DFT results

Ca5 In3 (P-62m, #189) by r2SCAN meta-GGA → lightness in the CIE L*a*b* color space 76, CIE a* 5, colour coordinate b* 8, chroma (C*ab) 9
Au2 In8 Pt3 (Cmmm, #65) by r2SCAN meta-GGA → reflectivity (450 nm) 62 %, reflectivity (550 nm) 64 %, reflectivity (633 nm) 65 %, reflectivity (650 nm) 65 %
Be2 Ru2 Sc1 (P4/mbm, #127) by r2SCAN meta-GGA → net magnetization 0.00 μB/atom
YZr2Ir2In3 (Amm2) by r2SCAN meta-GGA → ħω_p (intraband, unscreened) 3.53 eV, minimum unscreened ħω_p over polarizations 2.64 eV, lowest bulk plasmon energy 14.28 eV, solar absorptance αs (opaque) 41 %, visible light transmittance of a 10 nm film 21 %, spectral width of the hyperbolic regime 0.00 eV